Sn3Ge3STe5 (P1), neutral Sn vacancy (next to 6 Te), 24-atom cell, from the pure elements | LDA (remark: doubtful: it includes the strain energy of another functional's geometry) | formation energy: 1.03 eV
HfZr5NbN7 (R3m, #160), neutral missing Zr atom (v_Zr) (site 5 of 5), 42-atom simulation cell, with respect to the elemental phases | PET-OMAD-S (machine-learned potential) | formation energy: 3.27 eV